Calculated properties

Compound & Symmetry & Case & Functional & Result \\
\hline
orthorhombic InBr & Cmcm & hydrogen interstitial defect & r2SCAN, against HSE06's band edges & donor CTL below the CB minimum 0.68 eV; acceptor level above the VBM 0.81 eV; depth ΔE of the deepest defect level from the closer of E$_c$ and E$_v$ 0.68 eV; formation energy of interstitial H⁺ with the Fermi level at the valence band maximum 0.94 eV \\
triclinic Hf$_7$SnO$_{16}$ & P1 & hydrogen interstitial defect & r2SCAN, against HSE06's band edges & donor CTL below the CB minimum 1.19 eV; acceptor level above the VBM 3.84 eV; depth ΔE of the deepest defect level from the closer of E$_c$ and E$_v$ 1.19 eV; formation energy of H_i⁺ at the VBM relative to H$_2$ gas -1.76 eV \\
GeS2 & Ibam & P on S's site & r2SCAN+rVV10, against HSE06's band edges & donor CTL below the CB minimum 1.87 eV; acceptor level above the VBM 2.06 eV; depth ΔE of the deepest defect level from the closer of E$_c$ and E$_v$ 1.16 eV; peak position of the acceptor luminescence band 1.73 eV; classical barrier for nonradiative carrier capture 2.27 eV \\
anti-Ruddlesden-Popper Sr$_4$Sb$_2$O & - & hydrogen interstitial defect & r2SCAN, against HSE06's band edges & donor CTL below the CB minimum 0.99 eV; acceptor level above the VBM 0.58 eV; depth ΔE of the deepest defect level from the closer of E$_c$ and E$_v$ 0.58 eV; formation energy of interstitial H⁺ with the Fermi level at the valence band maximum 0.84 eV \\